{"compound": "TiZr2Mg3N6", "space_group": "C2/m", "system": "conduction electrons", "method": "HSE06 + spin-orbit coupling", "max. power factor/τ (T = 300 K) [×10¹⁰ W/(m K² s)]": 11, "max. power factor/τ (T = 600 K) [×10¹⁰ W/(m K² s)]": 31, "max. power factor/τ (T = 900 K) [×10¹⁰ W/(m K² s)]": 53}
{"compound": "ordered Sr0.5Ca0.5As", "space_group": "P-62m", "system": "free holes", "method": "HSE06 + spin-orbit coupling", "600 K Seebeck coefficient when doped to 1e+18 carriers per cubic centimeter [μV/K]": 342, "600 K Seebeck coefficient when doped to 1e+19 carriers per cubic centimeter [μV/K]": 311, "600 K Seebeck coefficient when doped to 1e+20 carriers per cubic centimeter [μV/K]": 147, "600 K Seebeck coefficient when doped to 1e+21 carriers per cubic centimeter [μV/K]": 56}